Relaxed structures from a DFT study of interstitial Cr in InAl3P4 (P-43m)

They can include metastable forms and reference structures, such as a clean host or a free molecule. Learned potentials proposed many of the starting structures, and made any amorphous part.

A periodic cell (Al18CrIn6P24, net moment 4 μB), relaxed in DD-RSH-CAM:
49
Lattice="-5.5794 -5.5794 5.5794 -5.5794 5.5794 5.5794 -5.5794 0 -11.1589" pbc="T T T"
P -7.057 -1.477 -9.677
P -7.035 1.424 -7.041
Al -8.369 -2.754 -5.58
In -5.56 0.005 -5.581
Al -8.37 2.7 -5.581
P -9.732 -4.107 -4.095
P -7.02 -1.449 -4.129
P -9.704 1.424 -4.118
Al -11.201 -2.789 -2.77
Al -5.572 -2.775 -2.795
Al -8.344 0.006 -2.789
Al -2.797 -0.007 -2.797
Al -11.118 2.79 -2.813
Al -5.545 2.767 -2.775
P -7.011 -4.106 -1.454
P -9.676 -1.481 -1.489
P -4.114 -1.453 -1.458
P -12.587 1.474 -1.488
P -7.025 1.46 -1.454
P -9.693 4.119 -1.456
Al -8.359 -2.788 -0.007
Cr -13.946 -0.012 -0.004
In -11.029 0.015 -0.008
In -5.579 -0.015 -0.006
In -0.125 0.015 -0.003
Al -8.352 2.8 -0.008
P -9.687 -4.121 1.445
P -4.133 1.457 1.446
P -12.588 -1.486 1.467
P -7.043 -1.45 1.454
P -9.67 1.484 1.472
P -7.037 4.136 1.454
Al -5.585 -2.776 2.788
Al -13.932 0.02 2.844
Al -8.36 -0.005 2.791
Al -2.813 0.007 2.783
Al -5.612 2.767 2.768
P -7.068 -4.095 4.102
P -4.134 -1.452 4.12
P -9.698 -1.447 4.119
P -7.048 1.458 4.13
P -4.147 4.091 4.105
Al -8.385 -2.779 5.584
In -11.156 -0.01 5.575
In -5.591 0.006 5.571
Al -8.375 2.792 5.582
P -7.04 -1.457 7.026
P -9.724 1.474 7.027
Al -8.384 0.019 8.309

A periodic cell (Al18CrIn6P24, charge -1, net moment 3 μB), relaxed in DD-RSH-CAM:
49
Lattice="-5.5794 -5.5794 5.5794 -5.5794 5.5794 5.5794 -5.5794 0 -11.1589" pbc="T T T"
P -7.035 1.435 -7.042
Al -8.367 -2.734 -5.582
In -5.569 -0.007 -5.588
Al -8.369 2.731 -5.581
P -9.732 -4.102 -4.102
P -7.021 -1.451 -4.119
P -9.707 1.433 -4.122
Al -11.196 -2.778 -2.777
Al -8.352 0.003 -2.797
Al -2.795 0.004 -2.798
Al -11.122 2.802 -2.807
Al -5.543 2.768 -2.78
P -7.021 -4.108 -1.456
P -9.669 -1.487 -1.49
P -4.117 -1.452 -1.463
P -12.583 1.48 -1.481
P -7.028 1.459 -1.463
P -9.687 4.116 -1.453
Al -8.356 -2.792 0
Cr -13.945 0.004 -0.004
In -11.034 -0.01 -0.008
In -5.574 0.002 -0.007
In -0.119 -0.009 -0.004
Al -8.348 2.794 -0.007
P -9.693 -4.127 1.44
P -12.587 -1.482 1.478
P -1.484 -1.483 1.484
P -7.035 -1.446 1.452
P -9.672 1.481 1.467
P -4.127 1.461 1.459
P -7.038 4.137 1.453
Al -5.585 -2.784 2.786
Al -13.939 0.008 2.834
Al -8.361 0.003 2.79
Al -2.805 0.001 2.792
Al -11.152 2.794 2.786
Al -5.615 2.768 2.773
P -7.064 -4.097 4.107
P -4.136 -1.453 4.114
P -9.698 -1.444 4.119
P -7.047 1.455 4.133
P -4.147 4.093 4.096
Al -8.388 -2.785 5.581
In -11.156 0.002 5.574
In -5.59 -0.008 5.577
Al -8.38 2.788 5.577
P -7.05 -1.463 7.028
P -9.717 1.471 7.031
Al -8.377 0.007 8.322

A periodic cell (Al18CrIn6P24, charge +4, net moment 2 μB), relaxed in DD-RSH-CAM:
49
Lattice="-5.5794 -5.5794 5.5794 -5.5794 5.5794 5.5794 -5.5794 0 -11.1589" pbc="T T T"
P -7.06 -1.437 -9.654
P -7.125 1.438 -7.007
Al -8.382 -2.775 -5.738
In -5.479 0.131 -5.684
Al -8.423 2.803 -5.572
P -9.715 -4.114 -4.103
P -7.046 -1.452 -4.111
P -9.747 1.474 -4.142
Al -11.358 -2.778 -2.782
Cr -8.384 -2.775 -2.778
Al -8.383 0.177 -2.777
Al -11.172 2.802 -2.812
Al -2.779 0.012 -2.744
Al -5.596 2.802 -2.744
P -15.268 -1.443 -1.467
P -12.614 1.445 -1.512
P -7.057 -4.113 -1.448
P -9.723 -1.456 -1.442
P -4.098 -1.429 -1.412
P -7.02 1.474 -1.411
P -9.735 4.073 -1.42
In -5.573 0.008 0.025
Al -8.344 2.803 0.019
In -11.283 0.131 0.123
Al -8.385 -2.775 0.184
P -12.609 -1.506 1.444
P -9.735 -4.137 1.536
P -7.022 -1.424 1.491
P -9.642 1.44 1.454
P -4.148 1.484 1.466
P -7.076 4.143 1.486
Al -5.594 -2.777 2.801
Al -13.962 -0.158 2.802
Al -8.339 0.013 2.833
Al -2.848 0.014 2.769
Al -10.991 2.801 2.807
Al -5.597 2.794 2.8
P -7.057 -4.064 4.135
P -9.702 -1.442 4.098
P -4.162 -1.427 4.11
P -7.04 1.484 4.138
In -5.731 5.46 5.45
Al -8.414 -2.783 5.593
In -5.61 0.008 5.572
Al -8.35 2.798 5.593
In -11.029 -0.118 5.727
P -7.086 -1.425 7.012
P -9.708 1.515 7.049
Al -8.407 0.011 8.347

A periodic cell (Al18CrIn6P24, charge -2, net moment 2 μB), relaxed in DD-RSH-CAM with forces of up to 0.22 eV/Å left:
49
Lattice="-5.5794 -5.5794 5.5794 -5.5794 5.5794 5.5794 -5.5794 0 -11.1589" pbc="T T T"
Al -8.383 0.015 -8.346
P -7.04 1.476 -7.04
Al -8.386 -2.755 -5.575
In -11.141 -0.02 -5.575
In -5.591 0.002 -5.599
Al -8.394 2.72 -5.565
P -9.757 -4.079 -4.088
P -7.026 -1.459 -4.134
P -9.712 1.444 -4.113
Al -11.196 -2.753 -2.779
Al -8.356 -0.004 -2.819
Al -2.786 -0.001 -2.801
Al -11.118 2.815 -2.806
Al -5.561 2.767 -2.799
P -7.036 -4.119 -1.467
P -9.666 -1.475 -1.483
P -4.119 -1.458 -1.468
P -12.566 1.493 -1.487
P -7.035 1.453 -1.466
P -9.69 4.126 -1.443
Al -8.36 -2.797 0.001
Cr -13.942 -0.009 -0.012
In -11.042 0.007 -0.02
In -5.572 0 -0.007
In -0.083 -0.029 0.034
Al -8.353 2.795 -0.003
P -9.699 -4.134 1.441
P -4.117 1.462 1.45
P -12.584 -1.467 1.463
P -7.029 -1.457 1.457
P -1.501 -1.48 1.501
P -9.67 1.474 1.472
P -7.02 4.122 1.456
Al -5.576 -2.799 2.802
Al -13.973 0.008 2.812
Al -8.355 0.001 2.796
Al -11.162 2.786 2.775
Al -5.587 2.759 2.786
P -7.045 -4.128 4.122
P -9.701 -1.459 4.111
P -4.123 -1.46 4.111
P -7.032 1.445 4.142
P -4.133 4.101 4.085
Al -8.373 -2.786 5.576
In -11.157 0.001 5.564
Al -8.375 2.788 5.576
P -7.06 -1.44 7.031
P -9.721 1.476 7.017
Al -8.383 0.029 8.32

A periodic cell (Al18CrIn6P24, charge +6), relaxed in DD-RSH-CAM:
49
Lattice="-5.5794 -5.5794 5.5794 -5.5794 5.5794 5.5794 -5.5794 0 -11.1589" pbc="T T T"
P -7.063 -1.433 -9.653
P -7.138 1.427 -6.992
Al -8.403 -2.783 -5.794
In -5.431 0.179 -5.735
Al -8.437 2.81 -5.576
P -9.758 1.477 -4.153
P -9.643 -4.043 -4.03
P -7.121 -1.533 -4.035
Al -11.419 -2.785 -2.8
Cr -8.383 -2.771 -2.777
Al -2.779 0.015 -2.753
Al -8.384 0.231 -2.777
Al -11.172 2.811 -2.826
Al -5.597 2.812 -2.731
P -7.129 -4.043 -1.521
P -9.647 -1.536 -1.517
P -15.267 -1.435 -1.467
P -12.596 1.443 -1.517
P -4.091 -1.412 -1.397
P -7.009 1.477 -1.401
P -9.743 4.057 -1.41
In -5.564 0.012 0.033
Al -8.329 2.811 0.023
Al -8.364 -2.782 0.24
In -11.329 0.178 0.172
P -12.604 -1.519 1.434
P -9.629 1.431 1.442
P -9.756 -4.14 1.54
P -7.005 -1.411 1.499
P -4.148 1.484 1.464
P -7.075 4.151 1.486
Al -5.595 -2.789 2.802
Al -13.963 -0.205 2.801
Al -8.333 0.014 2.844
Al -2.853 0.014 2.759
Al -10.93 2.794 2.824
Al -5.597 2.784 2.799
P -7.065 -4.059 4.127
P -9.7 -1.439 4.095
P -4.18 -1.414 4.103
P -7.04 1.484 4.14
In -5.8 5.407 5.384
Al -8.416 -2.793 5.594
In -5.618 0.013 5.564
Al -8.348 2.787 5.592
In -10.957 -0.173 5.794
P -7.092 -1.409 6.997
P -9.702 1.52 7.059
Al -8.406 0.013 8.354

A periodic cell (Al18CrIn6P24, charge +6, net moment 2 μB), relaxed in DD-RSH-CAM with forces of up to 0.10 eV/Å left:
49
Lattice="-5.5794 -5.5794 5.5794 -5.5794 5.5794 5.5794 -5.5794 0 -11.1589" pbc="T T T"
P -7.034 -1.443 -9.65
P -7.133 1.451 -7.029
Al -8.377 -2.792 -5.734
In -5.503 0.124 -5.693
In -11.137 -0.024 -5.556
Al -8.405 2.811 -5.578
P -9.717 -4.117 -4.109
P -7.037 -1.455 -4.108
P -9.75 1.508 -4.149
Al -11.354 -2.773 -2.812
Cr -8.381 -2.775 -2.778
Al -2.781 0.022 -2.754
Al -8.386 0.161 -2.78
Al -11.17 2.799 -2.787
Al -5.6 2.803 -2.777
P -9.732 -1.457 -1.451
P -15.264 -1.438 -1.466
P -12.598 1.431 -1.499
P -7.054 -4.116 -1.433
P -4.066 -1.41 -1.388
P -7.029 1.518 -1.414
P -9.737 4.082 -1.413
In -5.644 -0.026 -0.026
Al -8.359 2.819 0.026
In -11.252 0.119 0.13
Al -8.387 -2.776 0.181
P -12.612 -1.492 1.435
P -9.749 -4.143 1.52
P -7.014 -1.427 1.516
P -9.635 1.453 1.477
P -4.097 1.522 1.499
P -7.077 4.144 1.501
Al -5.589 -2.793 2.804
Al -13.963 -0.161 2.804
Al -8.351 -0.023 2.839
Al -2.831 -0.035 2.774
Al -10.995 2.807 2.834
Al -5.593 2.815 2.811
P -7.048 -4.082 4.115
P -9.733 -1.445 4.09
P -4.164 -1.441 4.101
P -7.086 1.517 4.125
Al -8.402 -2.781 5.52
In -5.73 5.468 5.463
Al -8.365 2.806 5.643
In -11.027 -0.111 5.715
P -7.125 -1.425 6.984
P -9.71 1.5 7.072
Al -8.402 0.008 8.351

A periodic cell (Al18CrIn6P24, charge -2, net moment 4 μB), relaxed in DD-RSH-CAM:
49
Lattice="-5.5794 -5.5794 5.5794 -5.5794 5.5794 5.5794 -5.5794 0 -11.1589" pbc="T T T"
Al -8.376 -0.005 -8.36
P -7.029 1.436 -7.039
Al -8.368 -2.729 -5.583
In -5.569 -0.018 -5.592
Al -8.367 2.745 -5.583
P -9.736 -4.091 -4.103
P -7.019 -1.45 -4.118
P -9.706 1.436 -4.125
Al -11.2 -2.755 -2.773
Al -8.362 -0.005 -2.802
Al -2.794 0.019 -2.799
Al -5.536 2.747 -2.764
Al -11.117 2.822 -2.812
P -7.021 -4.112 -1.461
P -9.671 -1.483 -1.482
P -4.114 -1.447 -1.461
P -12.579 1.489 -1.483
P -7.038 1.452 -1.458
P -9.678 4.118 -1.452
Al -8.348 -2.799 0.002
Cr -13.945 -0.003 -0.004
In -11.042 -0.015 -0.005
In -5.575 0.015 -0.01
In -0.113 -0.014 -0.006
Al -8.341 2.788 0.003
P -9.693 -4.126 1.436
P -7.037 -1.441 1.449
P -12.585 -1.493 1.484
P -1.485 -1.479 1.477
P -4.125 1.449 1.454
P -9.679 1.484 1.468
P -7.032 4.14 1.453
Al -5.595 -2.787 2.779
Al -13.943 0.004 2.818
Al -8.36 0.021 2.791
Al -5.622 2.747 2.758
Al -11.146 2.792 2.795
P -7.062 -4.096 4.109
P -4.138 -1.454 4.111
P -9.697 -1.443 4.116
P -7.045 1.455 4.141
P -4.152 4.083 4.092
Al -8.396 -2.791 5.575
In -11.153 0.016 5.572
In -5.585 -0.016 5.582
Al -8.387 2.78 5.576
P -7.057 -1.457 7.026
P -9.719 1.468 7.038
Al -8.374 0.003 8.338

A periodic cell (Al18CrIn6P24, charge +6, net moment 4 μB), relaxed in DD-RSH-CAM with forces of up to 0.11 eV/Å left:
49
Lattice="-5.5794 -5.5794 5.5794 -5.5794 5.5794 5.5794 -5.5794 0 -11.1589" pbc="T T T"
P -7.046 -1.42 -9.661
P -7.121 1.444 -7.01
Al -8.369 -2.789 -5.731
In -5.492 0.115 -5.69
Al -8.41 2.803 -5.583
P -9.71 -4.119 -4.109
P -7.039 -1.466 -4.11
P -9.743 1.5 -4.125
Al -11.348 -2.79 -2.794
Cr -8.382 -2.787 -2.782
Al -2.779 0.012 -2.77
Al -8.399 0.119 -2.787
Al -11.184 2.813 -2.796
Al -5.588 2.787 -2.758
P -15.269 -1.43 -1.454
P -12.599 1.436 -1.496
P -7.054 -4.116 -1.445
P -9.732 -1.475 -1.447
P -4.082 -1.421 -1.413
P -7.066 1.485 -1.427
P -9.734 4.076 -1.421
In -5.56 -0.002 0
Al -8.365 2.814 0.03
In -11.269 0.103 0.132
Al -8.392 -2.787 0.164
P -9.742 -4.142 1.521
P -12.617 -1.511 1.451
P -7.047 -1.429 1.524
P -9.65 1.449 1.463
P -4.14 1.493 1.49
P -7.069 4.145 1.483
Al -5.551 -2.773 2.798
Al -13.962 -0.161 2.804
Al -8.362 0.017 2.845
Al -2.821 0.005 2.776
Al -10.999 2.801 2.818
Al -5.586 2.827 2.804
P -7.072 -4.055 4.107
P -9.732 -1.437 4.096
P -4.143 -1.42 4.118
P -7.05 1.511 4.138
In -5.718 5.491 5.449
Al -8.419 -2.77 5.546
In -5.604 -0.026 5.578
Al -8.348 2.82 5.613
In -11.034 -0.095 5.727
P -7.12 -1.439 7.019
P -9.689 1.51 7.056
Al -8.4 0.014 8.363

A periodic cell (Al18CrIn6P24, charge +1, net moment 5 μB), relaxed in HSE06:
49
Lattice="-5.5794 -5.5794 5.5794 -5.5794 5.5794 5.5794 -5.5794 0 -11.1589" pbc="T T T"
P -7.062 1.439 -7.038
Al -8.396 -2.778 -5.572
In -5.587 -0.114 -5.571
Al -8.45 2.806 -5.577
P -9.723 -4.125 -4.131
P -7.067 -1.465 -4.089
P -9.728 1.455 -4.12
Al -11.178 -2.777 -2.85
Al -5.581 -2.777 -2.763
Al -2.768 -0.025 -2.753
Al -8.359 0.05 -2.793
Al -11.174 2.8 -2.798
Al -5.581 2.802 -2.706
P -9.689 -1.432 -1.462
P -12.641 1.487 -1.458
P -9.69 4.107 -1.469
P -7.025 -4.128 -1.445
P -4.129 -1.449 -1.436
P -7.036 1.456 -1.421
Cr -11.164 -2.784 0.011
Al -8.3 -2.781 0.018
In -5.567 0.004 0.021
In -0.023 0.002 -0.003
In -11.167 0.123 0.009
Al -8.362 2.803 0.019
P -9.694 -4.141 1.483
P -12.64 -1.428 1.485
P -7.026 -1.436 1.476
P -1.464 -1.447 1.458
P -9.695 1.482 1.484
P -4.131 1.469 1.469
P -7.032 4.13 1.464
Al -5.581 -2.79 2.796
Al -13.98 0.046 2.817
Al -8.372 0.005 2.804
Al -2.828 -0.023 2.774
Al -5.595 2.788 2.802
P -7.039 -4.114 4.129
P -4.143 -1.451 4.136
P -7.052 1.462 4.137
P -9.699 -1.438 4.15
Al -8.376 -2.794 5.586
In -11.156 0.006 5.603
In -5.598 0.006 5.573
Al -8.379 2.792 5.595
P -7.057 -1.437 7.027
P -9.706 1.459 7.05
Al -8.379 0.01 8.373
P -9.725 -1.435 9.695
